Calculated properties

| Formula | Space group | Case | Functional | Remark | Dissolution energy of the dopant [eV] | Dopant ΔH_sol at saturation [eV] | ΔV per solute atom [Å^3] | Dopant–vacancy binding energy [eV] |
|---|---|---|---|---|---|---|---|---|
| NiPt15Si24 | P3m1 | dilute Ni solute | r2SCAN | - | -0.92 | 0.13 | -7.5 | -0.20 |
| Sc15SnGe32 | Cm | dilute Sn solute | r2SCAN | with the Sn on Ge | 0.17 | 0.17 | 7.5 | 0.15 |
| Ti₁₅VSi₁₆ | Cm | dilute V solute | r2SCAN | - | -0.70 | 0.50 | -3.6 | 0.18 |
| Ir16GaSi15 | Cm | dilute Ga solute | r2SCAN | - | -0.33 | 0.21 | 1.8 | 0.18 |
| V15WC8 | Cm | dilute W solute | r2SCAN | - | 0.27 | 0.30 | 2.7 | 0.17 |
| ScW₇Mo₂₄ | Fm-3m | dilute Sc solute | r2SCAN | with the Sc on Mo | -0.19 | -0.19 | 2.5 | 0.05 |
| AlHf₁₅N₈ | Imm2 | dilute Al solute | r2SCAN | - | 2.23 | 3.28 | -4.5 | 1.06 |
| Nb48Si15As | P1 | dilute As solute | r2SCAN | - | -2.20 | -0.17 | 1.4 | 0.04 |
| Ni15BeSi24 | P3m1 | dilute Be solute | r2SCAN | with the Be on Si | 0.42 | 0.92 | -3.0 | 0.04 |
| W₁₅IrC₁₆ | Fmm2 | dilute Ir solute | r2SCAN | - | 1.60 | 1.97 | -1.0 | 0.86 |
| MoRh₁₆Pt₇ | Cm | dilute Mo solute | r2SCAN | with the Mo on Rh | -1.34 | 0.35 | 1.4 | -0.05 |
| Sc₁₅VC₈ | P3m1 | dilute V solute | r2SCAN | - | 0.32 | 0.58 | -9.8 | -0.25 |
| ZnTi15N16 | Im-3m | dilute Zn solute | r2SCAN | - | 1.08 | 1.08 | 0.8 | -0.11 |
| Ni₇Si₁₆As | Fm-3m | dilute As solute | r2SCAN | with the As on Si | 0.81 | 0.96 | 6.1 | 0.26 |
| Ti11ReB24 | R-3m | dilute Re solute | r2SCAN | - | -0.02 | 1.36 | -0.9 | 1.07 |
| Ru₁₅GeB₂₄ | P3m1 | dilute Ge solute | r2SCAN | with the Ge on B | 2.03 | 2.34 | 10.7 | 0.27 |